Computed values

When a wurtzite Al0.67Sc0.33N(0001) film sandwiched between two Pt(111) electrodes under short-circuit boundary conditions (8 cation planes thick, ordered alloy with zigzag chains of the rarer cation, fcc Pt strained to fit the film, abrupt single-domain model, with Sc in place of all the outermost cations at its top interface) is calculated with RPBE on r²SCAN+rVV10 geometries (remark: not checked against measurements; such voltages were far off in lab checks, mostly with the wrong sign), the (φn^top − φn^bottom)/e at zero displacement field is 0.58 V. We ran RPBE on r²SCAN+rVV10 geometries on a wurtzite Al0.67Sc0.33N(0001) film sandwiched between two Mo(110) electrodes under short-circuit boundary conditions (8 cation planes thick, ordered alloy with zigzag chains of the rarer cation, bcc Mo strained to fit the film, abrupt single-domain model, with Al in place of the metal of the electrode's first plane at its top interface) (remark: not checked against measurements; an electrode reconstructed; such voltages were far off in lab checks, mostly with the wrong sign) and found that its (φn^top − φn^bottom)/e at zero displacement field is -0.19 V. When a ferroelectric Pca2_1 ZrO2(001) film sandwiched between Mo(110) electrodes under short-circuit conditions (8 cation planes thick, bcc Mo strained to fit the film, abrupt single-domain model, polarization counted from cubic fluorite, with 1/2 O removed and 1/2 F added for each outermost cation at its top interface) is calculated with RPBE on r²SCAN+rVV10 geometries (remark: not checked against measurements; such voltages were far off in lab checks, mostly with the wrong sign), the (φn^top − φn^bottom)/e at zero displacement field is 0.06 V. We ran r²SCAN+rVV10 on a RuAl(110)/Pca2_1-Hf0.5Zr0.5O2(001)/RuAl(110) heterostructure under short-circuit boundary conditions (8 cation planes thick, ordered alloy, CsCl-type RuAl strained to fit the film, abrupt single-domain model, polarization counted from cubic fluorite, with 1/2 O added for each outermost cation at its top interface) (remark: not checked against measurements; such voltages were far off in lab checks, mostly with the wrong sign) and found that its (φn^top − φn^bottom)/e at zero displacement field is 0.00 V. When a shorted capacitor of polar (Pca21) Hf0.5Zr0.5O2 (001) between W(110) electrodes (8 cation planes thick, ordered alloy, bcc W strained to fit the film, abrupt single-domain model, polarization counted from cubic fluorite, with 1/2 O added and 1/2 H added for each outermost cation at its top interface) is calculated with RPBE on r²SCAN+rVV10 geometries (remark: not checked against measurements; such voltages were far off in lab checks, mostly with the wrong sign), the (φn^top − φn^bottom)/e at zero displacement field is -0.11 V. When a ferroelectric Pca2_1 Hf0.5Zr0.5O2(001) film sandwiched between Mo(110) electrodes under short-circuit conditions (8 cation planes thick, ordered alloy, bcc Mo strained to fit the film, abrupt single-domain model, polarization counted from cubic fluorite, with W in place of all the outermost cations and 1 O added for each outermost cation at its top interface) is calculated with TASK on r²SCAN+rVV10 geometries (remark: not checked against measurements; such voltages were far off in lab checks, mostly with the wrong sign), the (φn^top − φn^bottom)/e at zero displacement field is 0.66 V. When a short-circuited TiN(111)/ZrO2(001)/TiN(111) capacitor with a polar Pca2_1 film and Ti-terminated electrodes (8 cation planes thick, rock-salt TiN strained to fit the film, abrupt single-domain model, polarization counted from cubic fluorite, with 1/2 O removed and 1/2 F added for each outermost cation at its top interface) is calculated with LDA on r²SCAN+rVV10 geometries (remark: not checked against measurements; a band edge is near the Fermi level in r2SCAN+rVV10, so carriers may spill into the film; electrons in the film probably pin an interface's barrier; such voltages were far off in lab checks, mostly with the wrong sign), the (φn^top − φn^bottom)/e at zero displacement field is 0.12 V. When ferroelectric orthorhombic (Pca2_1) Hf0.5Zr0.5O2(001) sandwiched between short-circuited Si-terminated CoSi2(001) electrodes (8 cation planes thick, ordered alloy, fluorite-type CoSi2 strained to fit the film, abrupt single-domain model, polarization counted from cubic fluorite, with 1/2 O removed for each outermost cation at its top interface) is calculated with TASK on r²SCAN+rVV10 geometries (remark: not checked against measurements; the electrode is strained by up to 5.1%; such voltages were far off in lab checks, mostly with the wrong sign), the (φn^top − φn^bottom)/e at zero displacement field is -0.04 V.